Computed values

Within DFT (PBE), HfTiN (Cmmm) is found to have a density of electronic states g(E) within roughly 0.4 eV on either side of the Fermi level of 0.466 states/eV per atom. O substituting for C (next to 2 Ta and 4 W) in TaW3C4 (Pmm2) (1 in 16) was studied in DFT (PBEsol), where its density of electronic states g(E) within roughly 0.4 eV on either side of the Fermi level equals 0.239 states/eV per atom. Within r2SCAN+rVV10, substitutional nickel on the cobalt site (NiCo) in TaCo2 (Fd-3m) (1 in 16) is found to have a density of electronic states g(E) within roughly 0.4 eV on either side of the Fermi level of 1.095 states/eV per atom, a spin polarization P close to the Fermi level of -3.83 % and a largest on-site spin moment of 1.402 Bohr magnetons. NbMoWS6 (P1) was studied in PW91 (remark: doubtful), where its density of electronic states g(E) within roughly 0.4 eV on either side of the Fermi level equals 0.323 states/eV per atom.